Computed values

Compound & Case & Method & Remark & Result \\
\hline
gaseous Co(MeCp) & name: (methylcyclopentadienyl)cobalt & ωB97M-V//ωB97X-D3(BJ) & - & Co 4s character of the excess-electron orbital in the relaxed anion 72 %; contribution from outside the free atoms' occupied shells to the extra electron's orbital in the optimised anion 25 %; root-mean-square (RMS) radius of the orbital occupied by the extra electron in the geometry-optimized anion 2.4 Å \\
Si(110):H with one H on every top-layer Si atom, after uptake of 2.4 HCl per nm² & reaction HCl(g) → HCl(surface, split or whole), periodic surface cell, 1.25 nm² in area & rev-vdW-DF2//r2SCAN+rVV10 & r2SCAN+rVV10 missed its lab check on metals; a rebuilt layer, which a real surface needn't reach & average ΔE of reaction over the coverage range from zero to the present coverage -0.65 eV; average ΔE of reaction over the coverage range from 1.6 per nm² to the present coverage -0.70 eV \\